Simulation summary

hybrid DFT (HSE06) run on zinc-blende BP, antimony-for-phosphorus substitution, neutral finished: separation between the antimony atom and each of its 4 nearest boron atoms = 2.15 Å, stretching force constant between antimony and each of its 4 nearest boron atoms = 12.3 eV/Å²